Calculations on the gas-phase dissociative ionization e⁻ + SiH3Ph → SiH3⁺ + Ph + 2 e⁻ with CCSD(T)//ωB97X-D3(BJ) (remark: not checked against measurements) yield a thermochemical threshold energy at 0 K of 12.26 eV.
Calculations on the gas-phase ion-pair formation e⁻ + SnHMe → SnMe⁺ + H⁻ + e⁻ with CCSD(T)//ωB97X-D3(BJ) (remark: not checked against measurements) yield a thermochemical threshold energy at 0 K of 8.65 eV.
Calculations on the gas-phase dissociative electron attachment e⁻ + Si(O)MeCl → SiMeCl + O⁻ with B2GP-PLYP-D3(BJ)//ωB97X-D3(BJ) (remark: not checked against measurements) yield a thermochemical threshold energy at 0 K of 4.77 eV.
Calculations on the gas-phase dissociative ionization e⁻ + In(SH)3 → In(SH)2 + SH⁺ + 2 e⁻ with ωB97M-V//ωB97X-D3(BJ) (remark: not checked against measurements) yield a thermochemical threshold energy at 0 K of 13.47 eV.
With B2GP-PLYP-D3(BJ)//ωB97X-D3(BJ), we obtain for the gas-phase dissociative ionization e⁻ + AlMe(NEtMe) → AlMe + NEtMe⁺ (rearranged) + 2 e⁻ (remark: not checked against measurements) a thermochemical threshold energy at 0 K of 7.58 eV.
With ωB97M-V//ωB97X-D3(BJ), we obtain for the gas-phase DEA reaction SbO(OH)<sub>2</sub> + e⁻ → Sb(OH)<sub>2</sub>⁻ + O (remark: not checked against measurements) a thermochemical threshold energy at 0 K of 2.19 eV.
Calculations on the dipolar dissociation (DD) channel e⁻ + CF<sub>2</sub>ICF<sub>2</sub>I → I⁻ + [CF<sub>2</sub>ICF<sub>2</sub>]⁺ + e⁻ (gas phase) (parent molecule: tetrafluoro-1,2-diiodoethane) with B2GP-PLYP-D3(BJ)//ωB97X-D3(BJ) (remark: not checked against measurements) yield a thermochemical threshold energy at 0 K of 7.70 eV.
With ωB97M-V//ωB97X-D3(BJ), we obtain for the gas-phase dissociative electron attachment e⁻ + SnH(OMe) → SnH⁻ + OCH3 (remark: not checked against measurements) a thermochemical threshold energy at 0 K of 2.13 eV.
Calculations on the gas-phase dissociative electron attachment e⁻ + GeClBr3 → GeClBr2 + Br⁻ with CCSD(T)//ωB97X-D3(BJ) (remark: not checked against measurements) yield a thermochemical threshold energy at 0 K of -0.13 eV.
With r2SCAN-D4//ωB97X-D3(BJ), we obtain for dissociative ionization of gaseous Pt(C<sub>2</sub>H<sub>4</sub>)(CO)<sub>2</sub> to Pt(CO)<sub>2</sub>⁺ + C<sub>2</sub>H<sub>4</sub> + 2e⁻ by electron impact (remark: not checked against measurements) a thermochemical threshold energy at 0 K of 10.56 eV.
With r2SCAN-D4//ωB97X-D3(BJ), we obtain for the gas-phase dissociative ionization e⁻ + Si(NMe2)2 → Si(NMe2)⁺ + NMe2 + 2 e⁻ (remark: not checked against measurements) a thermochemical threshold energy at 0 K of 9.84 eV.
Calculations on the gas-phase ion-pair formation e⁻ + Ti(OMe)4(OH2) → Ti(OMe)4⁻ + H2O⁺ + e⁻ with ωB97M-V//ωB97X-D3(BJ) (remark: not checked against measurements) yield a thermochemical threshold energy at 0 K of 12.32 eV.
Calculations on the gas-phase dissociative ionization e⁻ + SnMe3Cl → SnMe3⁺ + Cl + 2 e⁻ with CCSD(T)//ωB97X-D3(BJ) (remark: not checked against measurements) yield a thermochemical threshold energy at 0 K of 10.63 eV.
With ωB97M-V//ωB97X-D3(BJ), we obtain for the reaction AlCl2(AsH3)(g) + e⁻ → AlCl(AsH3)⁻(g) + Cl(g) (remark: not checked against measurements) a thermochemical threshold energy at 0 K of 3.06 eV.
With r2SCAN-D4//ωB97X-D3(BJ), we obtain for the gas-phase electron-impact dissociative ionization VO<sub>2</sub>Cl + e⁻ → O⁺ + VOCl + 2e⁻ (remark: not checked against measurements) a thermochemical threshold energy at 0 K of 19.69 eV.
With CCSD(T)//ωB97X-D3(BJ), we obtain for the dipolar dissociation (DD) channel e⁻ + RuClBr → Cl⁻ + [RuBr]⁺ + e⁻ (gas phase) (remark: not checked against measurements) a thermochemical threshold energy at 0 K of 8.48 eV.
Calculations on the gas-phase dissociative electron attachment e⁻ + Si(tBu)Cl3 → SiCl3⁻ + tBu with B2GP-PLYP-D3(BJ)//ωB97X-D3(BJ) (remark: not checked against measurements) yield a thermochemical threshold energy at 0 K of 0.79 eV.
Calculations on the gas-phase dissociative electron attachment e⁻ + PPhCl2 → PCl2⁻ + Ph with ωB97M-V//ωB97X-D3(BJ) (remark: not checked against measurements) yield a thermochemical threshold energy at 0 K of 1.83 eV.
Calculations on the gas-phase electron-impact dissociative ionization SiBr<sub>3</sub> + e⁻ → Br⁺ + SiBr<sub>2</sub> + 2e⁻ with PBE0-D3(BJ)//ωB97X-D3(BJ) (remark: not checked against measurements) yield a thermochemical threshold energy at 0 K of 14.11 eV.
Calculations on the gas-phase dissociative ionization e⁻ + ZnMe(NiPr2) → Zn(NiPr2) + CH3⁺ + 2 e⁻ with r2SCAN-D4//ωB97X-D3(BJ) (remark: not checked against measurements) yield a thermochemical threshold energy at 0 K of 13.20 eV.
With CCSD(T)//ωB97X-D3(BJ), we obtain for the dipolar dissociation (DD) channel e⁻ + Ge(NH<sub>2</sub>)<sub>2</sub> → [NH<sub>2</sub>]⁻ + [Ge(NH<sub>2</sub>)]⁺ + e⁻ (gas phase) (remark: not checked against measurements) a thermochemical threshold energy at 0 K of 9.73 eV.
Calculations on the dipolar dissociation (DD) channel e⁻ + WS<sub>3</sub> → S⁻ + [WS<sub>2</sub>]⁺ + e⁻ (gas phase) with ωB97M-V//ωB97X-D3(BJ) (remark: not checked against measurements) yield a thermochemical threshold energy at 0 K of 10.58 eV.
With PBE0-D3(BJ)//ωB97X-D3(BJ), we obtain for the gas-phase electron-impact dissociative ionization Ni(O)H + e⁻ → O⁺ + NiH + 2e⁻ (remark: not checked against measurements; a ground state's spin is unsure) a thermochemical threshold energy at 0 K of 16.82 eV.
Calculations on the gas-phase dissociative electron attachment e⁻ + MoCl4(OtBu) → MoCl4 + OtBu⁻ with r2SCAN-D4//ωB97X-D3(BJ) (remark: not checked against measurements) yield a thermochemical threshold energy at 0 K of 0.80 eV.